Within HSE06, a Mn interstitial defect in beta-moly disilicide is found to have a minimum Mn–Si interatomic distance in charge state -1 of 2.07 Å and a minimum Mn–Si interatomic distance in charge state -2 of 2.04 Å.